Simulation summary

We ran PBEsol on HSE06 geometries on Hg on Zr's site in monoclinic ZrO2 (P21/c) (charge -1, spin 1/2, about C1 symmetry, nucleus: Hg with 6 O at 2.12 to 2.43 Å, part of the defect, 2.2 Å from the atom with the most spin) (remark: this charge is never the stable one; the isotropic part lacks core polarization) and found that its isotropic ¹⁹⁹Hg hyperfine coupling a is -754 MHz and its anisotropic ¹⁹⁹Hg hyperfine constant b (A∥ = a + 2b) is -116 MHz. When substitutional Hg on the Sn site (HgSn) in rutile tin dioxide (P4$_2$/mnm) (charge 0, spin 1, about D2h symmetry, nucleus: Hg with 6 O at 2.13 to 2.17 Å, part of the defect and with the most spin) is calculated with PBEsol on HSE06 geometries (remark: the isotropic part lacks core polarization), the isotropic ¹⁹⁹Hg hyperfine coupling a is -588 MHz and the anisotropic ¹⁹⁹Hg hyperfine constant b (A∥ = a + 2b) is -14.5 MHz. We ran PBEsol on HSE06 geometries on substitutional Hg on the Al site (HgAl) in 2H-aluminum nitride (charge 0, spin 1/2, about C3v symmetry, nucleus: Hg with 4 N at 2.16 to 2.27 Å, part of the defect, 2.27 Å from the atom with the most spin) (remark: the isotropic part lacks core polarization) and found that its isotropic ¹⁹⁹Hg hyperfine coupling a is -279 MHz and its anisotropic ¹⁹⁹Hg hyperfine constant b (A∥ = a + 2b) is 116 MHz.